Formula, Space group, System, Theory, Remark, Result, measured
Sc2GeSe, R-3m, "[0001], [1-100] shear strain component = +2.25%", GGA-PBEsol, without LO-TO splitting, highest optical phonon frequency at Γ 264 cm⁻¹, -
LaAgIn5, P4/mmm, -, GGA-PBEsol, -, V/N 25 A^3/atom, -
L12 PtNi3, Pm-3m, -, HSEsol, "doubtful: the run may have ended in a false, metastable or unconverged electronic or spin state", net spin moment 0.8 Bohr magnetons per atom, "saturation moment per atom 0.415 μB (Cu3Au type, 0 K, ordered state)"
Li4PoTe, P4/mmm, -, GGA-PBEsol, -, static dielectric constant ε_0 9, -